At the r2SCAN+rVV10 level, trigonal MnSe2 in P-3m1, No. 164 (magnetic ordering: UUD) shows a density of states within about 0.4 eV of the Fermi level of 0.326 states/eV per atom, a spin polarisation near the Fermi level of 16.57 %, a largest spin moment on one atom of 3.335 μB and an energy relative to the parallel start of 59.52 meV per Mn atom. Experiment gives MnSe2 (cubic, Pa-3) an ordered moment of 5 μB (for Mn, 4.2 K).